Calculated properties

Al₂BaTe₄ (space group P4/nbm, tetragonal) was studied in r²SCAN+rVV10, where its E_form equals -1.06 eV/atom.
CaSrCs₂As₂ (space group P-4m2, tetragonal) was studied in r²SCAN+rVV10, where its basal-plane hole effective mass equals 3.2 m0 and its hole effective mass along [001] equals 0.67 m0.
Ag₂LiGe (space group Fm-3m, cubic) was studied in DFT (r2SCAN), where its dip position in the reflection spectrum equals 590 nm and its reflectance R(λ_dip) equals 25 %.
Within r²SCAN+rVV10, La5Sb4S (space group Immm) is found to have an ε1 at 633 nm of 8.5 and an imaginary permittivity ε″ at 633 nm of 8.5.
Y3CuAl4 (space group Pmmn) was studied in DFT (r2SCAN), where its ωp equals 2.53 eV, its Fermi-surface rms average of vF equals 3.05 ×10⁵ m/s, its resistivity–mean free path product (ρλ) equals 25.7 ×10⁻¹⁶ Ω m², its plasma frequency along the direction where it is lowest equals 2.26 eV, its largest principal value of ωp equals 2.78 eV and its figure of merit ρλ along the optimal transport axis equals 21.7 ×10⁻¹⁶ Ω m².
Within DFT (r2SCAN), Sr2InGe2 (space group P4/mbm) is found to have an ε1 at 633 nm of -1.0 and an imaginary permittivity ε″ at 633 nm of 19.
Within r²SCAN+U, PuAg₂Rb₃Cl₉ (space group C2/m, monoclinic) is found to have a saturation magnetization of 0.10 T and a spin polarization at EF of 85 %.
Ga₃PtHf₄ (space group Pmm2, orthorhombic) was studied in DFT (r2SCAN), where its D(EF) equals 0.50 per eV per atom.
C₁₄H₁₂F₂N₆O₂S (space group P-1, triclinic) was studied in r²SCAN+rVV10, where its electron occupation of the 2p subshell per nitrogen atom equals 3.5, its centre of gravity of the occupied N 2p states with respect to the top of the valence band equals -4.34 eV, its electron occupation of the 3p subshell per sulfur atom equals 1.5, its centre of gravity of the occupied S 3p states with respect to the top of the valence band equals -7.47 eV, its electron occupation of the 2p subshell per fluorine atom equals 5.3 and its centre of gravity of the occupied F 2p states with respect to the top of the valence band equals -5.77 eV.
EuLiRb₂I₆ (space group Fm-3m, cubic) was studied in r²SCAN+rVV10, where its N(EF) including spin-orbit coupling equals 0.67 per eV per atom.
Within DFT (r2SCAN), Au₂SrSb (space group Cmcm, orthorhombic) is found to have an average QTAIM atomic volume of Sr of 18.4 Å^3, an average QTAIM atomic volume of Au of 26.1 Å^3 and an average QTAIM atomic volume of Sb of 26.3 Å^3.
Within DFT (r2SCAN), SnPdMg₂ (space group P6₃/mmc, hexagonal) is found to have a N(EF) including spin-orbit coupling of 0.21 per eV per atom.